Computed values

At the HSE level, Mo on the Hf site in monoclinic hafnia in P21/c shows a minimum Mo–O interatomic distance in charge state +2 of 1.82 angstrom, a Mo dopant offset from the lattice site at q = +2 of 0.06 angstrom, a minimum Mo–O interatomic distance in charge state +1 of 1.88 angstrom, a Mo dopant offset from the lattice site at q = +1 of 0.07 angstrom, a minimum Mo–O interatomic distance in charge state 0 of 2.01 angstrom and a Mo dopant offset from the lattice site at q = 0 of 0.04 angstrom.